DFT-PBEsol gives a 2D sheet of copper(II) oxide (CuO) (uniaxial strain ε$_{yy}$ = +1.2%, y in-plane and ⊥ shortest lattice vector) a calculated band gap of 0.00 eV.
r2SCAN+rVV10 predicts that the lithium tantalum niobium oxide Li$_{2}$TaNbO$_{6}$ (R-3) has a mean electron mass of 0.66 m_e.
r2SCAN+rVV10 predicts that the sodium zinc germanide NaZn$_{2}$Ge$_{2}$ (I4/mmm) has a density of states within about 0.2 eV of the Fermi level of 0.185 states/eV per atom.
DFT-PBE predicts that intermetallic MoCo$_{3}$ (Pm-3m) (lattice fixed to that of TaCo$_{3}$) has a density of states within about 0.2 eV of the Fermi level of 0.795 states/eV per atom, a mean Fermi velocity of 2.361 10⁵ m/s, a spin polarisation near the Fermi level of -11.45 % and a largest spin moment on one atom of 0.353 μB.
MACE-MPA-0 (machine-learned potential) gives TiNbCSi (P4/mmm) a lowest optical phonon at the zone centre (negative if imaginary) of 51.06 cm⁻¹.
DFT (LDA) gives BaNaP6 (Cm) (+1.12% shear strain between [001] and [010]) a calculated band gap of 0.00 eV.
DFT-PBE predicts that the zinc mercury sulfide ZnHgS$_{2}$ (P-4m2) (+1.5% axial strain in the [100] direction) has a lowest optical phonon at the zone centre (negative if imaginary) of 32.42 cm⁻¹.
MACE-MPA-0 (machine-learned potential) predicts that intermetallic SmY (P6$_{3}$/mmc) (remark: not the ground state) has a shear modulus (Hill average) of 25.28 GPa, a Young's modulus (Hill average) of 62.79 GPa, an elastic constant C11 of 75.02 GPa, an elastic constant C12 of 25.08 GPa, an elastic constant C13 of 20.95 GPa and an elastic constant C33 of 81.16 GPa.